With LAK on r2SCAN geometries, we obtain for an O atom (bonded to 2 In and 1 Ga at 1.85 to 2.19 Å) (the higher in coupling of 2 such) in amorphous InGaZnO4 (defect-free, quenched sample 1) (remark: such values missed their lab check; a learned potential made the glass) a ¹⁷O quadrupole coupling C_Q (eQV_zz/h) of 4.72 MHz.